Formula, Case, Method, Remark, Thermodynamic threshold (T = 0 K) [eV]
dissociative attachment process e + C₂F₃ → F⁻ + CF₂C in the gas phase, parent molecule: trifluorovinyl radical, ωB97M-V//ωB97X-D3(BJ), not checked against measurements, 1.08